Computed values

DFT (r2SCAN) gives orthorhombic ordered YSc₀.₅In₀.₅N₂ in Cmmm (-1.2% biaxial strain in the (001) plane) a minimum optical phonon frequency ω_min at the Γ point (imaginary modes negative) of 93.66 1/cm.
DFT (PBEsol) gives tetragonal C1 N3 Nb2 Ti2 in P4mm a minimum optical phonon frequency ω_min at the Γ point (imaginary modes negative) of 150.4 1/cm.